- free pair of neutral sodium and niobium atoms, lowest-energy state found, zero impact parameter, as a function of c.m. collision energy: scalar-relativistic PBE0 (remark: not checked against measurements) minimum internuclear distance at a collision energy of 1 eV 2.143 Å, minimum internuclear distance at a collision energy of 3 eV 1.879 Å, minimum internuclear distance at a collision energy of 10 eV 1.535 Å, minimum internuclear distance at a collision energy of 30 eV 1.260 Å, minimum internuclear distance at a collision energy of 100 eV 0.949 Å, minimum internuclear distance at a collision energy of 300 eV 0.698 Å
- free pair of neutral gallium and tellurium atoms, lowest-energy state found, zero impact parameter, as a function of c.m. collision energy: scalar-relativistic r2SCAN (remark: not checked against measurements) minimum internuclear distance at a collision energy of 1 eV 1.853 Å, minimum internuclear distance at a collision energy of 3 eV 1.774 Å, minimum internuclear distance at a collision energy of 10 eV 1.609 Å, minimum internuclear distance at a collision energy of 30 eV 1.389 Å, minimum internuclear distance at a collision energy of 100 eV 1.119 Å, minimum internuclear distance at a collision energy of 300 eV 0.889 Å
- free pair of neutral technetium and mercury atoms, lowest-energy state found, zero impact parameter, as a function of c.m. collision energy: scalar-relativistic r2SCAN (remark: not checked against measurements) minimum internuclear distance at a collision energy of 300 eV 0.980 Å, minimum internuclear distance at a collision energy of 1000 eV 0.741 Å, minimum internuclear distance at a collision energy of 3000 eV 0.542 Å
- free pair of neutral carbon and argon atoms, lowest-energy state found, zero impact parameter, as a function of c.m. collision energy: scalar-relativistic CCSD(T) (remark: not checked against measurements) minimum internuclear distance at a collision energy of 1 eV 1.828 Å, minimum internuclear distance at a collision energy of 3 eV 1.506 Å, minimum internuclear distance at a collision energy of 10 eV 1.208 Å, minimum internuclear distance at a collision energy of 30 eV 0.979 Å, minimum internuclear distance at a collision energy of 100 eV 0.743 Å, minimum internuclear distance at a collision energy of 300 eV 0.510 Å
- free pair of neutral chlorine and copper atoms, lowest-energy state found, zero impact parameter, as a function of c.m. collision energy: scalar-relativistic MP2 (remark: not checked against measurements) minimum internuclear distance at a collision energy of 1 eV 1.515 Å, minimum internuclear distance at a collision energy of 3 eV 1.458 Å, minimum internuclear distance at a collision energy of 10 eV 1.328 Å, minimum internuclear distance at a collision energy of 30 eV 1.140 Å, minimum internuclear distance at a collision energy of 100 eV 0.893 Å, minimum internuclear distance at a collision energy of 300 eV 0.691 Å
- an isolated pair of neutral V and As atoms, lowest electronic state found, head-on collision, by centre-of-mass energy: scalar-relativistic ωB97M-V (remark: not checked against measurements) minimum internuclear distance at a collision energy of 1 eV 1.764 Å, minimum internuclear distance at a collision energy of 3 eV 1.675 Å, minimum internuclear distance at a collision energy of 10 eV 1.502 Å, minimum internuclear distance at a collision energy of 30 eV 1.275 Å, minimum internuclear distance at a collision energy of 100 eV 1.014 Å, minimum internuclear distance at a collision energy of 300 eV 0.772 Å
- free pair of neutral nitrogen and sodium atoms, lowest-energy state found, zero impact parameter, as a function of c.m. collision energy: scalar-relativistic PBE0 (remark: not checked against measurements) minimum internuclear distance at a collision energy of 1000 eV 0.277 Å, minimum internuclear distance at a collision energy of 3000 eV 0.1523 Å
- free pair of neutral aluminum and bismuth atoms, lowest-energy state found, zero impact parameter, as a function of c.m. collision energy: scalar-relativistic Hartree-Fock (remark: not checked against measurements; lacks spin-orbit coupling, which matters here) minimum internuclear distance at a collision energy of 1 eV 2.181 Å, minimum internuclear distance at a collision energy of 3 eV 1.992 Å, minimum internuclear distance at a collision energy of 10 eV 1.694 Å, minimum internuclear distance at a collision energy of 30 eV 1.390 Å, minimum internuclear distance at a collision energy of 100 eV 1.079 Å
- free pair of neutral iron and tantalum atoms, lowest-energy state found, zero impact parameter, as a function of c.m. collision energy: scalar-relativistic ωB97M-V (remark: not checked against measurements; lacks spin-orbit coupling, which matters here) minimum internuclear distance at a collision energy of 1 eV 1.661 Å, minimum internuclear distance at a collision energy of 3 eV 1.576 Å, minimum internuclear distance at a collision energy of 10 eV 1.415 Å, minimum internuclear distance at a collision energy of 30 eV 1.246 Å, minimum internuclear distance at a collision energy of 100 eV 1.035 Å
- free pair of neutral oxygen and thallium atoms, lowest-energy state found, zero impact parameter, as a function of c.m. collision energy: scalar-relativistic Hartree-Fock (remark: not checked against measurements) minimum internuclear distance at a collision energy of 1000 eV 0.503 Å, minimum internuclear distance at a collision energy of 3000 eV 0.3385 Å
- an isolated pair of neutral B and K atoms, lowest electronic state found, head-on collision, by centre-of-mass energy: scalar-relativistic Hartree-Fock (remark: not checked against measurements) minimum internuclear distance at a collision energy of 1000 eV 0.3001 Å, minimum internuclear distance at a collision energy of 3000 eV 0.172 Å
- free pair of neutral aluminum and platinum atoms, lowest-energy state found, zero impact parameter, as a function of c.m. collision energy: scalar-relativistic LDA (remark: not checked against measurements) minimum internuclear distance at a collision energy of 300 eV 0.794 Å, minimum internuclear distance at a collision energy of 1000 eV 0.563 Å, minimum internuclear distance at a collision energy of 3000 eV 0.3923 Å
- free pair of neutral nitrogen and phosphorus atoms, lowest-energy state found, zero impact parameter, as a function of c.m. collision energy: scalar-relativistic ωB97M-V (remark: not checked against measurements) minimum internuclear distance at a collision energy of 1 eV 1.150 Å, minimum internuclear distance at a collision energy of 3 eV 1.121 Å, minimum internuclear distance at a collision energy of 10 eV 1.046 Å, minimum internuclear distance at a collision energy of 30 eV 0.924 Å, minimum internuclear distance at a collision energy of 100 eV 0.722 Å, minimum internuclear distance at a collision energy of 300 eV 0.4932 Å
- an isolated pair of neutral Be and Os atoms, lowest electronic state found, head-on collision, by centre-of-mass energy: scalar-relativistic MP2 (remark: not checked against measurements; lacks spin-orbit coupling, which matters here) minimum internuclear distance at a collision energy of 1 eV 1.511 Å, minimum internuclear distance at a collision energy of 3 eV 1.422 Å, minimum internuclear distance at a collision energy of 10 eV 1.253 Å, minimum internuclear distance at a collision energy of 30 eV 1.029 Å, minimum internuclear distance at a collision energy of 100 eV 0.787 Å
- an isolated pair of neutral Hg and Bi atoms, lowest electronic state found, head-on collision, by centre-of-mass energy: scalar-relativistic Hartree-Fock (remark: not checked against measurements; lacks spin-orbit coupling, which matters here) minimum internuclear distance at a collision energy of 1 eV 2.621 Å, minimum internuclear distance at a collision energy of 3 eV 2.281 Å, minimum internuclear distance at a collision energy of 10 eV 1.936 Å, minimum internuclear distance at a collision energy of 30 eV 1.644 Å, minimum internuclear distance at a collision energy of 100 eV 1.347 Å
- free pair of neutral calcium and tin atoms, lowest-energy state found, zero impact parameter, as a function of c.m. collision energy: scalar-relativistic ωB97M-V (remark: not checked against measurements) minimum internuclear distance at a collision energy of 1000 eV 0.603 Å, minimum internuclear distance at a collision energy of 3000 eV 0.4105 Å
- free pair of neutral nitrogen and aluminum atoms, lowest-energy state found, zero impact parameter, as a function of c.m. collision energy: scalar-relativistic ωB97M-V (remark: not checked against measurements) minimum internuclear distance at a collision energy of 1 eV 1.357 Å, minimum internuclear distance at a collision energy of 3 eV 1.284 Å, minimum internuclear distance at a collision energy of 10 eV 1.143 Å, minimum internuclear distance at a collision energy of 30 eV 0.946 Å, minimum internuclear distance at a collision energy of 100 eV 0.675 Å, minimum internuclear distance at a collision energy of 300 eV 0.4726 Å
- an isolated pair of neutral Sr and Pb atoms, lowest electronic state found, head-on collision, by centre-of-mass energy: scalar-relativistic MP2 (remark: not checked against measurements) minimum internuclear distance at a collision energy of 300 eV 0.989 Å, minimum internuclear distance at a collision energy of 1000 eV 0.734 Å, minimum internuclear distance at a collision energy of 3000 eV 0.531 Å
- free pair of neutral chlorine and strontium atoms, lowest-energy state found, zero impact parameter, as a function of c.m. collision energy: scalar-relativistic CCSD(T) (remark: not checked against measurements) minimum internuclear distance at a collision energy of 1000 eV 0.537 Å, minimum internuclear distance at a collision energy of 3000 eV 0.3624 Å
- free pair of neutral zinc and zirconium atoms, lowest-energy state found, zero impact parameter, as a function of c.m. collision energy: scalar-relativistic ωB97M-V (remark: not checked against measurements) minimum internuclear distance at a collision energy of 1 eV 2.204 Å, minimum internuclear distance at a collision energy of 3 eV 1.962 Å, minimum internuclear distance at a collision energy of 10 eV 1.647 Å, minimum internuclear distance at a collision energy of 30 eV 1.353 Å, minimum internuclear distance at a collision energy of 100 eV 1.059 Å, minimum internuclear distance at a collision energy of 300 eV 0.820 Å
- an isolated pair of neutral Mg and Cr atoms, lowest electronic state found, head-on collision, by centre-of-mass energy: scalar-relativistic Hartree-Fock (remark: not checked against measurements) minimum internuclear distance at a collision energy of 1000 eV 0.4228 Å, minimum internuclear distance at a collision energy of 3000 eV 0.2728 Å
- free pair of neutral silicon and bismuth atoms, lowest-energy state found, zero impact parameter, as a function of c.m. collision energy: scalar-relativistic r2SCAN (remark: not checked against measurements; lacks spin-orbit coupling, which matters here) minimum internuclear distance at a collision energy of 1 eV 1.870 Å, minimum internuclear distance at a collision energy of 3 eV 1.787 Å, minimum internuclear distance at a collision energy of 10 eV 1.612 Å, minimum internuclear distance at a collision energy of 30 eV 1.379 Å, minimum internuclear distance at a collision energy of 100 eV 1.086 Å
- an isolated pair of neutral Ca and V atoms, lowest electronic state found, head-on collision, by centre-of-mass energy: scalar-relativistic ωB97M-V (remark: not checked against measurements) minimum internuclear distance at a collision energy of 1 eV 2.093 Å, minimum internuclear distance at a collision energy of 3 eV 1.784 Å, minimum internuclear distance at a collision energy of 10 eV 1.482 Å, minimum internuclear distance at a collision energy of 30 eV 1.218 Å, minimum internuclear distance at a collision energy of 100 eV 0.931 Å, minimum internuclear distance at a collision energy of 300 eV 0.705 Å
- free pair of neutral oxygen and antimony atoms, lowest-energy state found, zero impact parameter, as a function of c.m. collision energy: scalar-relativistic CCSD(T) (remark: not checked against measurements) minimum internuclear distance at a collision energy of 1 eV 1.454 Å, minimum internuclear distance at a collision energy of 3 eV 1.409 Å, minimum internuclear distance at a collision energy of 10 eV 1.304 Å, minimum internuclear distance at a collision energy of 30 eV 1.149 Å, minimum internuclear distance at a collision energy of 100 eV 0.919 Å, minimum internuclear distance at a collision energy of 300 eV 0.685 Å
- an isolated pair of neutral Ne and Bi atoms, lowest electronic state found, head-on collision, by centre-of-mass energy: scalar-relativistic PBE0 (remark: not checked against measurements) minimum internuclear distance at a collision energy of 300 eV 0.776 Å, minimum internuclear distance at a collision energy of 1000 eV 0.543 Å, minimum internuclear distance at a collision energy of 3000 eV 0.3708 Å
- an isolated pair of neutral H and Ru atoms, lowest electronic state found, head-on collision, by centre-of-mass energy: scalar-relativistic Hartree-Fock (remark: not checked against measurements) minimum internuclear distance at a collision energy of 1000 eV 0.1888 Å, minimum internuclear distance at a collision energy of 3000 eV 0.101 Å
- an isolated pair of neutral Ir and Au atoms, lowest electronic state found, head-on collision, by centre-of-mass energy: scalar-relativistic LDA (remark: not checked against measurements) minimum internuclear distance at a collision energy of 300 eV 1.018 Å, minimum internuclear distance at a collision energy of 1000 eV 0.782 Å, minimum internuclear distance at a collision energy of 3000 eV 0.591 Å
- free pair of neutral scandium and iron atoms, lowest-energy state found, zero impact parameter, as a function of c.m. collision energy: scalar-relativistic PBE0 (remark: not checked against measurements) minimum internuclear distance at a collision energy of 1000 eV 0.503 Å, minimum internuclear distance at a collision energy of 3000 eV 0.3368 Å
- free pair of neutral selenium and bromine atoms, lowest-energy state found, zero impact parameter, as a function of c.m. collision energy: scalar-relativistic ωB97M-V (remark: not checked against measurements) minimum internuclear distance at a collision energy of 1 eV 1.815 Å, minimum internuclear distance at a collision energy of 3 eV 1.734 Å, minimum internuclear distance at a collision energy of 10 eV 1.575 Å, minimum internuclear distance at a collision energy of 30 eV 1.365 Å, minimum internuclear distance at a collision energy of 100 eV 1.089 Å, minimum internuclear distance at a collision energy of 300 eV 0.834 Å
- free pair of neutral yttrium and technetium atoms, lowest-energy state found, zero impact parameter, as a function of c.m. collision energy: scalar-relativistic MP2 (remark: not checked against measurements; far from CCSD(T), as second order isn't enough) minimum internuclear distance at a collision energy of 3 eV 1.595 Å, minimum internuclear distance at a collision energy of 10 eV 1.494 Å, minimum internuclear distance at a collision energy of 30 eV 1.340 Å
- free pair of neutral germanium and tungsten atoms, lowest-energy state found, zero impact parameter, as a function of c.m. collision energy: scalar-relativistic PBE0 (remark: not checked against measurements) minimum internuclear distance at a collision energy of 300 eV 0.890 Å, minimum internuclear distance at a collision energy of 1000 eV 0.664 Å, minimum internuclear distance at a collision energy of 3000 eV 0.4895 Å
- free pair of neutral vanadium and gallium atoms, lowest-energy state found, zero impact parameter, as a function of c.m. collision energy: scalar-relativistic MP2 (remark: not checked against measurements) minimum internuclear distance at a collision energy of 1 eV 1.907 Å, minimum internuclear distance at a collision energy of 30 eV 1.254 Å, minimum internuclear distance at a collision energy of 100 eV 0.987 Å, minimum internuclear distance at a collision energy of 300 eV 0.745 Å, minimum internuclear distance at a collision energy of 1000 eV 0.528 Å, minimum internuclear distance at a collision energy of 3000 eV 0.3697 Å